fcc Cu Σ9 (114)[1-10] symmetrical tilt grain boundary containing N, interstitial, 3.69 solute atoms/nm²; PBEsol + Landauer transport (remark: the same calculation in r2SCAN missed its lab check on pure metals' clean boundaries; a lower structure may exist; may not be converged); segregation-induced change in GB specific resistance: 0.31 fΩ m²; area-normalized resistance: 0.428 fΩ m²; average electron reflection coefficient: 32.7 %; areal Landauer conductance: 0.7643 ×10¹⁵ S/m²